formula & theory & transition-state N–H bond length for the bond being broken [angstrom] & magnitude of the TS imaginary frequency with the slab atoms held fixed [cm-1] & transition-state net Bader charge of the adsorbate [e] & ΔZPE‡ (forward) [eV] \\
\hline
the reaction HN(CH3)2* → N(CH3)2* + H* on Sc/Si-terminated ScSi(010) (axes c < a < b) & rev-vdW-DF2 & 1.52 & 1023 & -0.71 & -0.24 \\
dissociation of adsorbed N$_{2}$H$_{4}$ into adsorbed NH$_{2}$NH and H on Ir(100) & rev-vdW-DF2 & 1.49 & 1104 & 0.07 & -0.22 \\